Computed values

diffusion of the pair of substitutional Cu and a vacancy on Ni sites along the (110) twin boundary in MnP-type NiSi; RPBE (remark: not checked against measurements); segregation energy referenced to the identical defect in bulk NiSi (negative values favor segregation): -0.61 eV